Simulation summary

At the r2SCAN+rVV10 with HSE06 band edges level, TiPtGe (100)/BaCu2O2 (001) shows a valence band discontinuity ΔE_v (positive if higher in TiPtGe) of 1.99 eV and a conduction band discontinuity ΔE_c (positive if higher in TiPtGe) of 0.908 eV. At the r2SCAN+rVV10 with HSE06 band edges level, P-4m2 AlInP2(100) [zincblende (110)] on Pm-3m CsCl(110) shows a valence band discontinuity ΔE_v (positive if higher in AlInP2) of 2.78 eV and a conduction band discontinuity ΔE_c (positive if higher in AlInP2) of -1.62 eV. At the r2SCAN+rVV10 with HSE06 band edges level, KZnF3 (110)/SrTiO3 (110), lattice match 2 shows a valence band discontinuity ΔE_v (positive if higher in KZnF3) of -1.89 eV and a conduction band discontinuity ΔE_c (positive if higher in KZnF3) of 1.15 eV. According to r2SCAN+rVV10 with HSE06 band edges, hexagonal GaN (10-10)/KAuO2 (011) has a valence band discontinuity ΔE_v (positive if higher in GaN) of 1.34 eV and a conduction band discontinuity ΔE_c (positive if higher in GaN) of 1.64 eV. According to r2SCAN+rVV10 with HSE06 band edges, ZnGeAs2 (100)/Ba2HfS4 (001) has a valence band discontinuity ΔE_v (positive if higher in ZnGeAs2) of 1.99 eV and a conduction band discontinuity ΔE_c (positive if higher in ZnGeAs2) of 1.39 eV. According to r2SCAN+rVV10 with HSE06 band edges, Ibam Na3AgO2(110) on I-42d CuGaSe2(101) has a valence band discontinuity ΔE_v (positive if higher in Na3AgO2) of -0.690 eV and a conduction band discontinuity ΔE_c (positive if higher in Na3AgO2) of 0.241 eV. According to r2SCAN+rVV10 with HSE06 band edges, SnSe2 (0001)/AlAs (111)A has a valence band discontinuity ΔE_v (positive if higher in SnSe2) of -0.101 eV and a conduction band discontinuity ΔE_c (positive if higher in SnSe2) of -0.812 eV. According to r2SCAN+rVV10 with HSE06 band edges, Pm-3m CsAu(110) on Pm-3m BaSnO3(110) has a valence band discontinuity ΔE_v (positive if higher in CsAu) of 2.12 eV and a conduction band discontinuity ΔE_c (positive if higher in CsAu) of 0.607 eV. At the r2SCAN+rVV10 with HSE06 band edges level, ZrCoBi (100)/AgGaSe2 (101), lattice match 2 shows a valence band discontinuity ΔE_v (positive if higher in ZrCoBi) of 0.269 eV and a conduction band discontinuity ΔE_c (positive if higher in ZrCoBi) of 0.175 eV. At the r2SCAN+rVV10 with HSE06 band edges level, KYS2 (10-11)/hexagonal MoTe2 (0001), lattice match 2 shows a valence band discontinuity ΔE_v (positive if higher in KYS2) of -0.789 eV and a conduction band discontinuity ΔE_c (positive if higher in KYS2) of 1.25 eV. At the r2SCAN+rVV10 with HSE06 band edges level, ZnGa2O4 (110)/ZnTe (110) shows a valence band discontinuity ΔE_v (positive if higher in ZnGa2O4) of -3.15 eV and a conduction band discontinuity ΔE_c (positive if higher in ZnGa2O4) of -0.764 eV. At the r2SCAN+rVV10 with HSE06 band edges level, BaTe (100)/Pb3O4 (100) shows a valence band discontinuity ΔE_v (positive if higher in BaTe) of 1.25 eV and a conduction band discontinuity ΔE_c (positive if higher in BaTe) of 1.55 eV. At the r2SCAN+rVV10 with HSE06 band edges level, I4/mcm AgAuF4(100) on P4/nmm SnO(001) shows a valence band discontinuity ΔE_v (positive if higher in AgAuF4) of -1.19 eV and a conduction band discontinuity ΔE_c (positive if higher in AgAuF4) of 0.867 eV. At the r2SCAN+rVV10 with HSE06 band edges level, Cu2O (110)/PbS (110) shows a valence band discontinuity ΔE_v (positive if higher in Cu2O) of -0.0778 eV and a conduction band discontinuity ΔE_c (positive if higher in Cu2O) of 1.43 eV. According to r2SCAN+rVV10 with HSE06 band edges, F-43m InP(110) on Fd-3m ZnGa2O4(110) has a valence band discontinuity ΔE_v (positive if higher in InP) of 2.44 eV and a conduction band discontinuity ΔE_c (positive if higher in InP) of -0.598 eV. According to r2SCAN+rVV10 with HSE06 band edges, Ba4Sb2O (101)/trigonal SiO2 (10-10) has a valence band discontinuity ΔE_v (positive if higher in Ba4Sb2O) of 4.83 eV and a conduction band discontinuity ΔE_c (positive if higher in Ba4Sb2O) of -2.07 eV. According to r2SCAN+rVV10 with HSE06 band edges, YScO3 (001)/cubic La2O3 (110) has a valence band discontinuity ΔE_v (positive if higher in YScO3) of -0.214 eV and a conduction band discontinuity ΔE_c (positive if higher in YScO3) of 1.18 eV. At the r2SCAN+rVV10 with HSE06 band edges level, GaAs (110)/Sb2AsS2 (20-1) shows a valence band discontinuity ΔE_v (positive if higher in GaAs) of -0.941 eV and a conduction band discontinuity ΔE_c (positive if higher in GaAs) of -0.242 eV. At the r2SCAN+rVV10 with HSE06 band edges level, Pnma SrGd2O4(100) on P63/mmc Al5C3N(0001) (remark: 4f levels left out) shows a valence band discontinuity ΔE_v (positive if higher in SrGd2O4) of -1.64 eV and a conduction band discontinuity ΔE_c (positive if higher in SrGd2O4) of 1.15 eV. According to r2SCAN+rVV10 with HSE06 band edges, Fm-3m TbN(100) on Fd-3m Ge(111), fit 3 (remark: 4f levels left out) has a valence band discontinuity ΔE_v (positive if higher in TbN) of -0.877 eV and a conduction band discontinuity ΔE_c (positive if higher in TbN) of -0.819 eV. According to r2SCAN+rVV10 with HSE06 band edges, BaZnO2 (0001)/ZnGa2O4 (111) has a valence band discontinuity ΔE_v (positive if higher in BaZnO2) of 1.37 eV and a conduction band discontinuity ΔE_c (positive if higher in BaZnO2) of 0.927 eV. According to r2SCAN+rVV10 with HSE06 band edges, Ia-3 AgSbF6(110) on Fd-3m Si(110) has a valence band discontinuity ΔE_v (positive if higher in AgSbF6) of -1.34 eV and a conduction band discontinuity ΔE_c (positive if higher in AgSbF6) of 0.878 eV. According to r2SCAN+rVV10 with HSE06 band edges, ScPtSb (110)/SnO2 (110) has a valence band discontinuity ΔE_v (positive if higher in ScPtSb) of 3.62 eV and a conduction band discontinuity ΔE_c (positive if higher in ScPtSb) of 1.54 eV. According to r2SCAN+rVV10 with HSE06 band edges, cubic ZnS (110)/GaP (110) has a valence band discontinuity ΔE_v (positive if higher in ZnS) of -1.09 eV and a conduction band discontinuity ΔE_c (positive if higher in ZnS) of 0.0994 eV. As measured, the interface of ZnS with GaP has a valence band offset of 0.83 eV (GaP's edge is the higher). At the r2SCAN+rVV10 with HSE06 band edges level, rhombohedral LaAlO3 (11-20)/CdZnTe2 (100) [zincblende (110)], lattice match 2 shows a valence band discontinuity ΔE_v (positive if higher in LaAlO3) of -2.89 eV and a conduction band discontinuity ΔE_c (positive if higher in LaAlO3) of 0.824 eV. At the r2SCAN+rVV10 with HSE06 band edges level, KO (110)/NaCl (100) shows a valence band discontinuity ΔE_v (positive if higher in KO) of 2.82 eV and a conduction band discontinuity ΔE_c (positive if higher in KO) of 0.371 eV. At the r2SCAN+rVV10 with HSE06 band edges level, InSe (0001) (P63/mmc)/CdGeAs2 (110) shows a valence band discontinuity ΔE_v (positive if higher in InSe) of -0.586 eV and a conduction band discontinuity ΔE_c (positive if higher in InSe) of 0.0823 eV. According to r2SCAN+rVV10 with HSE06 band edges, MnSe (100)/ZnO (11-20) has a valence band discontinuity ΔE_v (positive if higher in MnSe) of 2.17 eV and a conduction band discontinuity ΔE_c (positive if higher in MnSe) of 1.84 eV. According to r2SCAN+rVV10 with HSE06 band edges, PbSe (110)/ScPtSb (110) has a valence band discontinuity ΔE_v (positive if higher in PbSe) of -1.00 eV and a conduction band discontinuity ΔE_c (positive if higher in PbSe) of -1.47 eV. According to r2SCAN+rVV10 with HSE06 band edges, NaYS2 (10-14)/MoSe2 (0001) has a valence band discontinuity ΔE_v (positive if higher in NaYS2) of -0.456 eV and a conduction band discontinuity ΔE_c (positive if higher in NaYS2) of 1.32 eV. According to r2SCAN+rVV10 with HSE06 band edges, La2SiO5 (010)/SnO2 (100), lattice match 3 has a valence band discontinuity ΔE_v (positive if higher in La2SiO5) of 0.607 eV and a conduction band discontinuity ΔE_c (positive if higher in La2SiO5) of 4.00 eV. At the r2SCAN+rVV10 with HSE06 band edges level, SrGa4O7 (100)/MgGeAs2 (001) shows a valence band discontinuity ΔE_v (positive if higher in SrGa4O7) of -3.03 eV and a conduction band discontinuity ΔE_c (positive if higher in SrGa4O7) of -0.167 eV.